Task: estimate the r2SCAN result for orthorhombic ZnRhF₇ (Imma).
Answer: volume 14.6 Å³/atom

Task: estimate the r2SCAN+rVV10 result for tetragonal RbAg₂AsS₄ (I4̄2m).
Answer: field gradient Vzz (Rb) 0.45 ×10²¹ V/m², field gradient's asymmetry (Rb) 0.00, quadrupole coupling size (Rb) 1.47 MHz, highest NQR line (Rb) 0.734 MHz, field gradient Vzz (Ag) 8.74 ×10²¹ V/m² and field gradient's asymmetry (Ag) 0.00

Task: estimate the r2SCAN+rVV10 result for PdSnS4 (P2/m).
Answer: band centre from the valence band top (filled shells, S 3p) -2.56 eV

Task: estimate the r2SCAN+rVV10 shifted to the HSE06 gap result for dimer-phase Cs₃Sb₂I₉.
Answer: refractive index at long wavelengths 2.31, electronic permittivity 5.33, refractive index at 589 nm 2.57, birefringence at long wavelengths 0.018, birefringence at 589 nm 0.019 and onset of direct absorption at 1 per μm 2.46 eV

Q: What does r2SCAN give for cubic Ba₂YHfO₆ (Fm3̄m)?
A: The mean spins with what they induce (O) is 0.17 μB.

Task: estimate the r2SCAN+rVV10 result for Rb5UTe5 (C2/m).
Answer: net magnetic moment 0.00 μB/atom

Task: estimate the r2SCAN result for tetragonal Rh₃GeB (P4/mbm).
Answer: electrons per atom (filled shells, Rh 4d) 8.3, band centre from the Fermi level (filled shells, Rh 4d) -2.97 eV, electrons per atom (filled shells, Ge 4s) 1.4, band centre from the Fermi level (filled shells, Ge 4s) -9.73 eV, electrons per atom (filled shells, Ge 4p) 2.5 and band centre from the Fermi level (filled shells, Ge 4p) -4.43 eV

Task: estimate the r2SCAN result for rhombohedral YZr₃Rh₄ (R3̄m).
Answer: colour CIELAB (L*) 76, colour CIELAB (a*) 1, colour CIELAB (b*) 9 and colour CIELAB (C*) 9

Task: estimate the r2SCAN result for LaYSi3 (Cmcm).
Answer: nearest neighbours (Si–Si) 2.35 Å, nearest neighbours (Y–Si) 2.93 Å and nearest neighbours (La–Si) 3.17 Å

Task: estimate the r2SCAN result for rhombohedral Sr₄Th₃UN₈ (R3̄m).
Answer: formation energy -1.50 eV/atom

Task: estimate the r2SCAN+rVV10 result for C2H4N8O2Rb2 (P21/c).
Answer: elastic constant (C46) 0.7 GPa

Q: What does r2SCAN give for BaPt2Cd4 (P42/mnm)?
A: The nearest neighbours (Pt–Cd) is 2.80 Å and the nearest neighbours (Ba–Pt) is 3.33 Å.

Q: What does r2SCAN+rVV10 give for orthorhombic FeS (Cmme)?
A: The mean Bader charge (Fe) is 0.90 e and the mean Bader charge (S) is -0.90 e.

Task: estimate the r2SCAN result for orthorhombic Gd₂W₂O₉ (Cmcm).
Answer: largest spin moment within a sphere 6.84 μB and best other order less best altermagnet 0.0 meV per magnetic atom

Q: What does r2SCAN give for tetragonal BaYPt (P4/nmm)?
A: The wavelength (dip in reflectance) is 410 nm and the reflectance (dip in reflectance) is 33 %.

Task: estimate the r2SCAN result for cubic Hf₃AuC (Pm3̄m).
Answer: volume 17.5 Å³/atom